Calculated properties

rhombohedral YPaO4 (R-3m), gap: HSE06
functional: the Bethe-Salpeter equation (on r2SCAN's bands, from HSE06's gap)
excitation energy of the lowest bright exciton (using the HSE06 band gap): 4.48 eV

K2TiO3 (Cmcm), gap: HSE06
functional: the Bethe-Salpeter equation (on r2SCAN's bands, from HSE06's gap)
excitation energy of the lowest bright exciton (using the HSE06 band gap): 3.54 eV

triclinic V2MoO8 (P1), gap: HSE06
functional: the Bethe-Salpeter equation (on r2SCAN's bands, from HSE06's gap)
excitation energy of the lowest bright exciton (using the HSE06 band gap): 3.03 eV

triclinic KWSbO6 (P-1), gap: HSE06
functional: the Bethe-Salpeter equation (on r2SCAN's bands, from HSE06's gap)
excitation energy of the lowest bright exciton (using the HSE06 band gap): 3.90 eV

monoclinic BaBO2Cl (P2_1), gap: HSE06
functional: the Bethe-Salpeter equation (on r2SCAN's bands, from HSE06's gap)
excitation energy of the lowest bright exciton (using the HSE06 band gap): 6.03 eV

monoclinic Ba3(O2)F4 (C2/m), gap: HSE06
functional: the Bethe-Salpeter equation (on r2SCAN's bands, from HSE06's gap)
excitation energy of the lowest bright exciton (using the HSE06 band gap): 4.53 eV

NaH2PO4 (Fdd2), gap: HSE06
functional: the Bethe-Salpeter equation (on r2SCAN's bands, from HSE06's gap)
excitation energy of the lowest bright exciton (using the HSE06 band gap): 6.46 eV

monoclinic Ba2IrH5 (Cc), gap: HSE06
functional: the Bethe-Salpeter equation (on r2SCAN's bands, from HSE06's gap)
excitation energy of the lowest bright exciton (using the HSE06 band gap): 0.90 eV

calcite CaCO3 (R-3c), gap: HSE06
functional: the Bethe-Salpeter equation (on r2SCAN's bands, from HSE06's gap)
excitation energy of the lowest bright exciton (using the HSE06 band gap): 5.72 eV

CsLuO2 (P63/mmc), gap: HSE06
functional: the Bethe-Salpeter equation (on r2SCAN's bands, from HSE06's gap)
excitation energy of the lowest bright exciton (using the HSE06 band gap): 4.08 eV